Calculated properties

[PBE] PdNiGeSi (Pm), Pb substituting for Ge (next to 2 Ge, 2 Ni and 4 Pd), 1 in 8 (remark: doubtful: it includes the strain energy of another functional's geometry): energy of substitution = 1.33 eV
[PBEsol] Ca3BN3 (P4/mmm), Si substituting for N (next to 1 B), 1 in 12: unit-cell parameter a = 3.565 angstrom, unit-cell edge length c = 8.312 angstrom, mean nearest-neighbor distance dNN of the dopant site = 1.811 angstrom, relative change in mean atomic volume = 5.678 %
[PBE] AlAs, (001) film, about 8 Å thick, with In for the outermost Al: vacuum work function = 4.26 eV
[CHGNet 0.3.0 (machine-learned potential)] hexagonal FeSb (P6_3/mmc, hexagonal), (10-10) surface plane, d_slab = 6.8 Å: surface energy σ = 0.57 J m-2
[r²SCAN] monoclinic Ir3Rh (C2/m, monoclinic), (010) surface plane, d_slab = 4.1 Å: density of states within about 0.2 eV of the Fermi energy = 1.612 states/eV per atom
[PBEsol] hexagonal CSi (P6_3/mmc, hexagonal), neutral missing C atom (v_{C}), 36-atom simulation cell: average outward breathing displacement of the defect's nearest neighbours = 0.058 angstrom, displacement d_max of the most displaced host atom = 0.061 angstrom
[PBE] tetragonal SbTi2 (I4/mmm, tetragonal), (001) surface plane, d_slab = 14.8 Å: surface energy σ = 0.91 J m-2
[PBE] rhombohedral ordered In0.5Al0.5Sb (R3m, rhombohedral), (11-20) surface plane, d_slab = 9.0 Å: ionization energy = 4.58 eV
[PBE] rock-salt CTa, B-for-C substitution (B_{C}), site fraction 1/16: density of states within about 0.4 eV of the Fermi energy = 0.316 states/eV per atom
[PBE] kyanite (Al2O5Si), neutral missing Al atom (v_{Al}) (site 3 of 4), 32-atom simulation cell: net magnetic moment of the simulation cell (spin only) = 3 Bohr magnetons, largest single-site spin moment (m_max) = 0.425 Bohr magnetons
[revPBE] MgCu3 (R-3m), (11-20) surface, 8.1 Å film: theoretical electronic band gap = 0.00 eV
[vdW-DF-C09] monoclinic Al5As5GaP (Pm, monoclinic) (remark: doubtful: it includes the strain energy of another functional's geometry): heat of formation = -0.47 eV/atom